Calculated properties

At the MACE-MPA-0 (machine-learned potential) level, the neutral Te self-interstitial in chromium telluride (Cr2Te3) (R-3) (Te-rich environment, 30 atoms per supercell) shows an E_f of 2.13 eV.
According to DFT-PBEsol, the (010) facet of intermetallic TaW (Cmm2) (6.9 Å slab) has a mean density of states in a window of roughly ±0.2 eV centred on EF of 0.935 states/eV per atom.
According to r²SCAN+rVV10, Cl substituting for Se (6-fold site) in Sb4Se3Te3 (C2/m) (16.7% Cl) has an a-axis lattice constant of 20.18 Å, a length of lattice vector b of 4.149 Å, a cell parameter along the c axis of 7.306 Å, an average distance from the dopant site to its 6 nearest neighbors of 3.097 Å and a ΔV_atom/V_atom of 1.230 %.
At the DFT-PBEsol level, the (10-11) facet of lithium zirconium nitride (Li2ZrN2) (P-3m1) (10.0 Å slab) shows a specific surface energy of 2.32 J/m².
According to DFT-PBEsol, a Ta atom occupying a Zr lattice site in zirconium platinum silicide (ZrPt3Si4) (Pm) (-3% biaxial strain in the (001) plane (indexed on the ordered cell), 1 in 4) has an a-axis lattice constant of 5.517 Å, a length of lattice vector b of 3.515 Å, a cell parameter along the c axis of 6.386 Å, an average distance from the dopant site to its 10 nearest neighbors of 2.715 Å and a ΔV_atom/V_atom of -0.634 %.
According to DFT (r2SCAN), a (111)-oriented film of intermetallic Pt3Zn (≈9 Å thick, Zn → Ga substitution at the outermost Zn sites) has an E_vac − EF of 5.08 eV.
At the DFT-PBEsol level, a neutral Cu vacancy in a sheet of CuAl2S4 (28-atom cell) (remark: doubtful: a reported test of magnetic order or of stability may not show what is said of it) shows a mean density of states in a window of roughly ±0.4 eV centred on EF of 0.221 states/eV per atom.
According to DFT-PBE, a neutral Ru vacancy (next to 4 Al, 3 Nb and 1 Ti) in TiNbRu4Al2 (R-3m) (32-atom cell, from the pure elements) has an E_f of 2.35 eV.
At the AM05 level, lithium copper titanium sulfide (LiCuTi4S8) (F-43m) shows a highest Gamma-point phonon wavenumber of the calculated cell of 458.9 cm^-1 and a mixing energy relative to LiTi2S4 and CuTi2S4 in the Fd-3m structure of 3.457 meV/atom.
At the DFT-PBEsol level, the (010) surface of Mg4CdO5 (Immm) (8.8 Å film) shows a calculated minimum direct band gap of 2.133 eV.
At the rev-vdW-DF2 level, a sheet of W2S3Se (Pm) (1 layer) shows a VBM depth below vacuum of 5.72 eV.
At the SevenNet-l3i5 (machine-learned potential) level, a neutral Al interstitial in Al2PAs (R3m) (28-atom cell, from the pure elements) shows an E_f of 2.38 eV.